formula & space group & system & theory & remark & result \\
\hline
RuGa$_3$ & #136 & - & r2SCAN & - & calculated smallest direct gap 0.914 eV \\
Nb2GeS & Imm2 & - & PBE & doubtful & density of states within about 0.2 eV of the Fermi level 0.196 states/eV per atom \\
TiCoAl & #156 & - & PET-OMat-S (machine-learned potential) & - & volume 14 Å³ per atom \\
ordered W$_{0.5}$Mo$_{0.5}$N & #156 & biaxial ε$_∥$ = -4.5%, (0001) plane & PET-MAD-S 1.6 (machine-learned potential) & - & volume 11 Å³ per atom \\